rev-vdW-DF2 predicts that the reaction SiN* → N* + Si* on Si-terminated PtSi(011) (axes b < a < c) (remark: not checked against measurements; the surface itself rearranges) has a reaction energy with each species adsorbed separately of 1.09 eV.
ωB97M-V//ωB97X-D3(BJ) gives the gas-phase dissociative ionization e⁻ + GaH(OiPr) → Ga(OiPr) + H⁺ + 2 e⁻ (remark: not checked against measurements) a thermochemical threshold at 0 K of 14.44 eV.